First-principles data

Compound & System & Method & Remark & Interplanar spacing of cation planes 1 and 2, indexed from the surface the polarization points toward [Å] & Interplanar spacing of cation planes 2 and 3, indexed from the surface the polarization points toward [Å] & Interplanar spacing of cation planes 3 and 4, indexed from the surface the polarization points toward [Å] & Interplanar spacing of cation planes 4 and 5, indexed from the surface the polarization points toward [Å] & Interplanar spacing of cation planes 5 and 6, indexed from the surface the polarization points toward [Å] \\
\hline
freestanding (001)-oriented HfO$_{2}$ thin film 6 cation layers thick, cut from the ferroelectric orthorhombic Pca2_1 phase & 4 adsorbed H$_{2}$O per face in a 26 Å² cell, negative face given 1 H⁺ taken from the positive face, polar direction c & r²SCAN+rVV10 & not checked against measurements & 2.514 & 2.507 & 2.514 & 2.520 & 2.500 \\